Relaxed structures from a DFT study of Ti on In's site at the In core of the 30° Shockley partial in InP (F-43m)

They can include metastable forms and reference structures, such as a clean host or a free molecule. Learned potentials proposed many of the starting structures, and made any amorphous part.

The defect in the dipole's cell (In287P288Ti, charge +1), relaxed in r2SCAN:
576
Lattice="22.3452 -20.4671 0.9988 21.172 20.4671 -0.9253 0 0 16.707" pbc="T T T"
P 13.005 9.785 -0.408
In 27.549 7.22 -0.255
P 27.514 9.775 -0.256
In 15.435 10.622 -0.28
In 29.908 10.642 -0.339
P 15.466 13.185 -0.258
P 17.895 6.388 -0.229
P 25.144 6.374 -0.196
In 20.314 7.229 -0.194
P 20.283 9.786 -0.208
In 22.698 10.629 -0.204
P 22.697 13.186 -0.164
In 25.104 14.035 -0.198
In 17.882 14.055 -0.165
In 25.221 3.819 -0.134
P 17.943 16.624 -0.06
P 25.127 16.59 -0.114
In 20.375 17.471 -0.051
In 15.861 0.441 0.033
In 22.951 0.415 0.026
P 13.522 -0.48 0.14
In 28.003 -2.979 0.233
In 13.549 -3.035 0.294
P 32.963 -3.748 0.359
In 11.178 -6.569 0.486
In 32.946 -6.335 0.478
P 11.227 -4.053 0.496
P 8.738 -7.284 0.622
In 6.345 -3.007 0.739
In 35.401 -2.98 0.816
P 6.385 -0.444 0.874
In 4.05 0.467 0.999
P 42.909 -0.435 1.125
In 40.511 0.432 1.191
P 4.402 3.001 1.25
P 35.771 -0.453 1.341
In 6.857 3.831 1.307
P 6.918 6.387 1.422
In 35.939 3.862 1.52
P 9.973 -0.639 1.633
P 35.985 6.413 1.573
In 9.357 7.2 1.617
P 11.892 2.92 1.718
P 33.534 3.127 1.688
In 31.146 7.287 1.707
P 31.133 9.831 1.733
In 11.791 10.659 1.662
In 14.303 3.824 1.843
P 14.244 6.382 1.762
P 28.764 6.388 1.829
In 16.669 7.226 1.849
P 16.653 9.786 1.821
In 26.311 10.627 1.839
In 28.827 3.831 1.888
P 21.524 6.379 1.902
In 23.936 7.224 1.892
P 23.903 9.78 1.882
In 19.072 10.636 1.878
P 19.088 13.198 1.917
P 26.304 13.183 1.876
In 21.506 14.046 1.934
P 31.386 -0.428 2.014
P 19.185 2.976 1.952
P 26.433 2.97 1.959
In 21.598 3.823 1.967
P 21.56 16.605 2.028
In 23.973 17.467 2
P 24.193 -0.439 2.112
In 12.243 0.409 2.143
In 19.352 0.427 2.133
In 26.595 0.417 2.078
P 16.95 -0.426 2.184
P 19.515 -17.481 2.308
In 21.932 -16.617 2.258
P 22.001 -14.061 2.338
In 24.42 -13.209 2.343
In 21.999 -6.39 2.339
P 21.935 -3.835 2.263
In 17.104 -2.98 2.299
In 24.348 -2.99 2.27
In 33.65 0.675 2.333
In 17.206 -13.187 2.395
P 17.204 -10.637 2.428
P 24.446 -10.65 2.373
In 19.613 -9.791 2.376
In 26.867 -9.804 2.417
P 19.587 -7.236 2.359
P 26.863 -7.243 2.385
In 14.754 -6.403 2.449
P 14.71 -3.847 2.409
P 29.247 -3.829 2.355
In 31.666 -2.949 2.397
In 29.285 -6.391 2.458
In 9.962 -3.105 2.479
P 31.723 -10.691 2.56
In 12.377 -9.821 2.568
P 12.359 -7.271 2.611
P 34.156 -7.231 2.595
In 7.532 -6.436 2.718
In 36.591 -6.432 2.819
P 7.558 -3.885 2.777
In 7.82 0.428 2.803
P 36.634 -3.871 2.896
In 39.041 -2.958 3.007
P 2.955 -0.439 3.104
P 39.09 -0.349 3.223
In 0.568 0.439 3.166
Ti 36.772 0.402 3.414
P 8.133 2.927 3.379
P 37.086 2.825 3.595
In 10.592 3.723 3.746
P 10.584 6.307 3.728
In 34.776 7.267 3.665
In 32.381 3.983 3.805
P 32.35 6.509 3.797
In 13.001 7.209 3.833
P 13.005 9.784 3.77
In 29.925 10.658 3.833
P 17.888 6.375 3.95
In 27.555 7.239 3.918
P 27.524 9.794 3.919
In 15.431 10.632 3.9
P 15.453 13.2 3.924
P 15.527 2.97 3.969
P 30.041 2.973 3.965
In 17.955 3.817 4.026
In 25.219 3.825 4.037
P 25.152 6.381 3.978
In 20.307 7.225 3.985
P 20.285 9.785 3.966
In 22.7 10.634 3.973
P 22.713 13.195 4.011
In 17.87 14.066 3.993
In 25.123 14.051 3.978
In 30.164 0.4 4.111
P 22.818 2.972 4.063
P 17.917 16.639 4.083
P 25.187 16.614 4.06
In 20.35 17.475 4.115
P 20.59 -0.436 4.207
P 27.774 -0.446 4.199
In 15.663 0.425 4.236
In 22.985 0.421 4.189
P 23.125 -17.473 4.341
In 25.549 -16.61 4.344
In 20.724 -2.987 4.346
In 18.308 -16.632 4.403
P 25.626 -14.054 4.436
In 20.792 -13.214 4.431
P 23.211 -7.243 4.435
In 18.381 -6.392 4.449
P 18.322 -3.839 4.38
P 25.574 -3.843 4.377
In 27.993 -2.992 4.419
P 13.222 -0.436 4.368
P 18.375 -14.073 4.475
In 28.052 -13.209 4.501
P 20.809 -10.653 4.463
P 28.09 -10.646 4.517
In 16.003 -9.796 4.527
In 23.226 -9.801 4.457
P 15.978 -7.246 4.52
In 25.631 -6.4 4.462
P 32.988 -3.737 4.544
In 13.476 -2.987 4.476
P 13.606 -10.66 4.623
In 30.518 -9.799 4.629
P 30.533 -7.223 4.567
In 11.115 -6.361 4.672
In 32.955 -6.329 4.658
P 11.059 -3.769 4.689
P 8.733 -7.257 4.797
In 6.431 -3 4.907
In 35.45 -3.013 4.998
P 6.727 -0.439 4.997
In 4.282 0.428 5.136
In 33.676 0.667 5.163
P 42.805 -0.428 5.268
In 40.403 0.445 5.348
P 4.441 2.981 5.413
P 35.961 -0.488 5.478
In 6.881 3.815 5.463
P 6.931 6.378 5.584
In 35.953 3.9 5.693
P 35.985 6.441 5.739
In 9.363 7.203 5.785
In 11.794 10.667 5.838
P 11.841 2.885 5.925
P 33.572 3.109 5.871
P 14.231 6.359 5.944
In 31.139 7.298 5.902
P 31.13 9.839 5.913
In 14.274 3.794 6.032
In 28.814 3.836 6.031
P 28.758 6.393 6.001
In 16.658 7.216 6.025
P 16.649 9.779 5.994
In 19.068 10.638 6.047
In 26.31 10.621 6.016
P 19.193 2.976 6.126
P 26.422 2.971 6.129
In 21.604 3.823 6.143
P 21.527 6.378 6.077
In 23.938 7.222 6.066
P 23.902 9.778 6.058
P 19.084 13.202 6.075
P 26.298 13.176 6.058
In 21.504 14.05 6.1
P 31.535 -0.381 6.173
P 21.561 16.611 6.182
In 23.974 17.48 6.153
P 16.972 -0.436 6.281
P 24.166 -0.442 6.3
In 19.367 0.426 6.268
In 26.557 0.418 6.269
In 21.915 -16.611 6.428
P 21.932 -3.836 6.448
P 19.494 -17.475 6.482
P 21.995 -14.056 6.515
In 24.413 -13.198 6.52
P 24.446 -10.64 6.548
P 19.585 -7.234 6.543
In 21.997 -6.391 6.52
P 14.711 -3.856 6.535
P 29.269 -3.811 6.53
In 17.104 -2.988 6.455
In 24.344 -2.993 6.451
In 17.212 -13.181 6.581
P 17.205 -10.631 6.613
In 19.615 -9.788 6.558
In 26.869 -9.796 6.597
P 26.87 -7.234 6.561
In 14.759 -6.411 6.606
In 29.294 -6.378 6.637
In 31.69 -2.915 6.576
In 12.103 0.401 6.565
P 31.728 -10.688 6.734
In 12.376 -9.826 6.703
P 12.362 -7.278 6.699
P 34.159 -7.223 6.777
In 7.526 -6.452 6.906
In 9.926 -3.104 6.918
In 36.59 -6.405 7.01
P 7.526 -3.905 6.998
P 36.642 -3.836 7.118
In 39.084 -2.995 7.205
P 2.97 -0.422 7.179
In 7.678 0.445 7.228
In 0.568 0.439 7.26
P 39.317 -0.445 7.477
P 8.088 2.964 7.58
P 9.929 -0.63 7.742
In 36.958 0.48 7.674
P 37.103 3.024 7.775
In 34.764 7.28 7.846
In 10.56 3.743 7.941
P 10.574 6.321 7.906
P 13.005 9.787 7.946
In 32.361 3.908 7.968
P 32.356 6.457 7.962
In 12.996 7.213 8.009
In 29.908 10.642 8.014
P 15.557 2.975 8.142
P 30.002 3 8.127
P 17.896 6.388 8.124
In 27.549 7.22 8.1
P 20.281 9.789 8.139
P 27.514 9.776 8.098
In 15.432 10.631 8.073
In 22.696 10.631 8.148
P 15.463 13.197 8.097
In 30.209 0.457 8.208
P 22.815 2.969 8.243
In 17.97 3.836 8.197
In 25.22 3.819 8.217
P 25.144 6.374 8.157
In 20.314 7.231 8.158
P 22.694 13.189 8.185
In 17.889 14.041 8.177
In 25.102 14.037 8.153
P 25.123 16.593 8.235
P 27.812 -0.432 8.337
P 17.961 16.599 8.271
In 20.385 17.469 8.294
P 20.544 -0.431 8.392
In 15.861 0.441 8.389
In 22.95 0.415 8.375
P 23.125 -17.475 8.499
In 25.553 -16.616 8.498
In 20.706 -2.983 8.523
P 13.522 -0.48 8.495
In 18.334 -16.6 8.594
P 25.628 -14.059 8.599
In 20.805 -13.196 8.614
P 20.821 -10.641 8.642
In 23.235 -9.793 8.637
P 23.219 -7.237 8.612
In 18.366 -6.387 8.628
In 25.638 -6.392 8.637
P 18.299 -3.831 8.559
P 25.584 -3.835 8.551
In 13.549 -3.036 8.648
In 28.002 -2.978 8.589
P 18.396 -14.046 8.66
In 28.058 -13.224 8.667
P 28.09 -10.658 8.69
In 15.987 -9.791 8.707
P 15.958 -7.236 8.701
P 30.528 -7.232 8.745
P 32.976 -3.748 8.725
P 13.579 -10.632 8.8
In 30.516 -9.807 8.804
In 11.177 -6.569 8.84
In 32.947 -6.331 8.838
P 11.226 -4.053 8.85
P 8.737 -7.283 8.975
In 6.342 -3.007 9.091
In 35.411 -2.934 9.2
P 6.381 -0.443 9.22
In 4.045 0.468 9.338
P 42.961 -0.44 9.456
In 40.577 0.434 9.534
P 35.615 -0.4 9.645
P 4.4 3.002 9.598
In 6.854 3.831 9.658
P 6.919 6.387 9.774
In 35.921 3.899 9.889
P 35.973 6.444 9.919
P 9.968 -0.639 9.986
In 9.358 7.202 9.97
In 11.793 10.666 10.016
P 11.89 2.919 10.071
P 33.523 3.127 10.05
P 14.243 6.381 10.116
In 31.147 7.288 10.059
P 31.133 9.832 10.085
In 14.302 3.823 10.197
In 28.827 3.826 10.243
P 28.766 6.385 10.18
In 16.668 7.227 10.202
In 23.937 7.224 10.247
P 16.652 9.786 10.171
P 23.902 9.782 10.235
In 19.073 10.631 10.23
In 26.311 10.628 10.193
P 26.302 13.184 10.229
P 31.272 -0.455 10.337
P 19.188 2.976 10.306
P 26.431 2.969 10.309
In 21.6 3.824 10.322
P 21.525 6.381 10.255
P 19.09 13.19 10.268
In 21.505 14.043 10.286
In 26.59 0.416 10.42
P 21.563 16.602 10.379
In 23.974 17.467 10.353
P 16.953 -0.426 10.538
P 24.189 -0.44 10.46
In 12.24 0.408 10.497
In 19.356 0.427 10.488
In 21.938 -16.613 10.607
P 21.933 -3.834 10.615
In 24.346 -2.991 10.622
P 19.53 -17.476 10.658
P 22.007 -14.057 10.692
In 24.424 -13.208 10.696
P 24.446 -10.65 10.726
In 19.613 -9.788 10.731
P 19.587 -7.233 10.712
P 26.857 -7.248 10.738
In 21.999 -6.389 10.693
P 29.235 -3.841 10.709
In 17.105 -2.979 10.652
In 31.651 -2.955 10.747
In 33.509 0.664 10.696
In 17.203 -13.182 10.758
P 17.204 -10.632 10.783
In 26.867 -9.807 10.77
In 14.754 -6.403 10.802
In 29.278 -6.399 10.813
P 14.711 -3.846 10.762
In 9.96 -3.105 10.832
P 31.726 -10.689 10.914
In 12.377 -9.821 10.922
P 12.36 -7.271 10.963
P 34.163 -7.224 10.952
In 7.531 -6.436 11.072
P 7.554 -3.884 11.13
In 36.595 -6.403 11.176
In 7.811 0.427 11.155
P 36.659 -3.841 11.265
In 39.105 -3.009 11.366
P 2.974 -0.441 11.454
In 0.592 0.438 11.515
P 39.367 -0.459 11.592
In 36.981 0.378 11.719
P 8.129 2.927 11.731
P 37.102 2.959 11.93
In 34.774 7.273 12.026
In 10.589 3.721 12.098
P 10.582 6.306 12.081
P 13.004 9.782 12.124
In 32.376 3.991 12.163
P 32.347 6.517 12.152
In 12.999 7.208 12.186
In 29.927 10.656 12.187
P 15.527 2.969 12.322
P 30.038 2.967 12.319
P 17.888 6.374 12.302
P 25.155 6.378 12.332
In 20.307 7.225 12.34
In 27.559 7.235 12.272
P 20.283 9.785 12.323
P 27.526 9.791 12.272
In 15.43 10.63 12.251
In 22.699 10.634 12.328
P 15.456 13.195 12.274
In 25.121 14.051 12.333
P 22.821 2.972 12.417
In 17.955 3.816 12.378
In 25.223 3.821 12.393
P 22.71 13.195 12.367
In 17.88 14.036 12.359
P 25.183 16.614 12.417
In 22.993 0.42 12.546
In 30.123 0.39 12.464
P 17.944 16.595 12.458
In 20.364 17.462 12.477
P 27.738 -0.454 12.553
P 20.596 -0.434 12.562
In 15.663 0.424 12.589
P 23.129 -17.472 12.692
In 25.551 -16.611 12.696
P 18.323 -3.837 12.734
P 25.566 -3.847 12.731
In 20.725 -2.986 12.7
P 13.222 -0.436 12.722
In 18.319 -16.62 12.755
P 18.391 -14.06 12.83
P 25.629 -14.055 12.789
In 20.8 -13.204 12.785
P 20.814 -10.646 12.817
In 23.229 -9.798 12.811
P 23.209 -7.241 12.789
In 18.381 -6.39 12.804
In 25.628 -6.402 12.815
In 13.476 -2.987 12.829
In 27.983 -2.997 12.77
In 28.054 -13.21 12.855
P 28.091 -10.648 12.87
In 16.004 -9.794 12.883
P 15.978 -7.244 12.874
P 30.533 -7.227 12.919
P 32.99 -3.735 12.891
P 13.605 -10.653 12.98
In 30.518 -9.801 12.982
In 11.116 -6.364 13.027
In 32.951 -6.321 13.009
P 11.058 -3.771 13.042
P 8.733 -7.258 13.15
In 6.429 -3 13.262
In 35.452 -2.976 13.362
P 6.725 -0.44 13.354
In 4.279 0.427 13.498
In 33.593 0.654 13.495
P 42.887 -0.445 13.642
In 40.507 0.433 13.715
P 4.438 2.981 13.77
In 6.879 3.814 13.818
P 35.833 -0.475 13.851
P 6.93 6.376 13.939
In 35.951 3.897 14.031
P 35.983 6.442 14.099
In 9.362 7.201 14.139
P 33.566 3.104 14.217
In 11.793 10.666 14.191
P 11.839 2.884 14.278
P 14.229 6.357 14.297
In 31.142 7.298 14.26
P 16.649 9.775 14.345
P 31.13 9.84 14.269
In 14.273 3.792 14.385
In 28.818 3.831 14.388
P 21.528 6.377 14.431
P 28.762 6.389 14.357
In 16.658 7.213 14.377
In 23.939 7.221 14.419
P 23.902 9.777 14.411
In 19.068 10.632 14.41
In 26.31 10.62 14.369
P 19.087 13.195 14.45
P 26.297 13.174 14.411
P 31.475 -0.383 14.539
P 19.194 2.976 14.479
P 26.425 2.969 14.488
In 21.605 3.822 14.497
In 21.505 14.046 14.461
In 23.976 17.478 14.515
P 16.974 -0.436 14.635
In 19.37 0.426 14.622
In 26.567 0.416 14.641
P 21.563 16.606 14.551
P 24.172 -0.441 14.663
P 19.513 -17.478 14.832
In 21.924 -16.612 14.785
P 21.931 -3.836 14.803
In 17.104 -2.987 14.809
In 24.344 -2.992 14.806
P 22.002 -14.056 14.867
In 17.211 -13.183 14.93
In 24.417 -13.198 14.874
P 24.447 -10.641 14.902
In 19.615 -9.788 14.911
In 26.869 -9.798 14.95
P 19.585 -7.233 14.897
P 26.866 -7.237 14.914
In 21.997 -6.391 14.875
P 14.711 -3.856 14.889
P 29.259 -3.82 14.88
In 31.675 -2.91 14.909
In 12.102 0.4 14.917
P 17.206 -10.632 14.967
In 14.759 -6.41 14.96
In 29.289 -6.383 14.986
P 31.727 -10.69 15.088
In 12.379 -9.829 15.063
P 12.362 -7.28 15.055
P 34.159 -7.225 15.125
In 7.526 -6.453 15.26
In 9.926 -3.105 15.271
In 36.593 -6.418 15.361
P 7.526 -3.906 15.352
P 36.653 -3.856 15.459
In 39.091 -3.005 15.551
P 2.98 -0.425 15.553
In 0.58 0.436 15.649
In 7.677 0.445 15.586
P 39.336 -0.455 15.803
In 36.966 0.445 15.943
P 8.087 2.964 15.935
P 9.928 -0.631 16.096
P 37.102 2.997 16.112
In 34.771 7.268 16.204
In 10.559 3.741 16.295
In 32.367 3.906 16.303
P 10.573 6.32 16.26
P 32.359 6.456 16.322
In 12.996 7.212 16.362
P 15.556 2.975 16.495
P 30.008 3 16.489
In 17.97 3.835 16.55
In 30.231 0.458 16.596
P 22.816 2.968 16.598
P 20.545 -0.431 16.747
P 27.832 -0.43 16.717
P 23.127 -17.476 16.863
In 18.33 -16.615 16.935
In 25.555 -16.616 16.858
P 18.299 -3.831 16.913
P 25.585 -3.835 16.906
In 20.706 -2.983 16.878
P 18.396 -14.058 17.007
P 25.628 -14.059 16.955
In 20.803 -13.201 16.963
In 28.058 -13.225 17.022
P 28.089 -10.658 17.045
P 20.821 -10.644 16.994
In 23.235 -9.795 16.99
P 23.22 -7.238 16.966
In 18.366 -6.388 16.982
In 25.638 -6.392 16.991
In 15.987 -9.792 17.059
P 15.957 -7.237 17.055
P 30.527 -7.232 17.095
P 13.581 -10.641 17.161
In 30.516 -9.807 17.157
